Calculated properties

We ran r2SCAN+rVV10 on a Ca atom occupying a Na lattice site in AlCl6Fr2Na [Fm-3m, cubic] (substituted fraction x = 1/4) and found that its substitution energy is 0.74 eV.
When a substitutional copper impurity at the manganese site in TiMnAl$_2$ [P4/mmm] (1 in every 8 substituted) is calculated with BEEF-vdW (remark: doubtful: it includes the strain energy of another functional's geometry), the substitution energy is 0.29 eV.
We ran DFT (r2SCAN) on a substitutional arsenic impurity at the silicon site in Sc$_6$PdSi$_2$ [P31m] (1 in every 6 substituted) (remark: doubtful: the cells may differ in a second way, such as a distortion that only some of them made, so their differences needn't come from the stated change) and found that its substitution energy is -1.43 eV.
When a substitutional phosphorus impurity at the selenium site (5-fold site) in SrLuCuSe$_3$ [Cmcm] (1 in every 18 substituted) is calculated with r2SCAN+D3(BJ)-ATM, the substitution energy is 2.31 eV.